Calculated properties

Formula  Symmetry  System  Theory  Atomic volume [Å^3/atom]
HfIr2Mn  No. 225  -  CHGNet 0.3.0 (machine-learned potential)  15.8
Al4Pt2Ti  No. 166  -0.75% biaxial strain parallel to (11-20)  r2SCAN  15.6
anticotunnite GeMg2  -  -1.6% biaxial strain parallel to (001)  LDA  19.1
BaCuScSe3  No. 63  uniaxial strain ∥ [100]: +3%  r2SCAN  24.5
RuNi3Al4  P4/mmm  -  SevenNet-0 (machine-learned potential)  12.5
Ba3MgSr5  No. 44  +0.75% biaxial strain parallel to (010)  PET-OMat-S (machine-learned potential)  53.3
AgF6TlV  No. 216  -1.5% biaxial strain parallel to (111)  r2SCAN  17.0
Hf2O8SiTi  No. 10  under an applied pressure of 3 GPa  PBEsol  10.7
Au2Ga4Sc3  No. 12  -  r2SCAN  18.2
Zr5Ni2Rh  P-4m2  -  PBEsol  17.6
TiCo2PtSi4  Pm  -  PBEsol  13.4
C18H4Cl4As4S4  No. 2  uniaxial strain ∥ [001]: -3%  r²SCAN+D4  16.0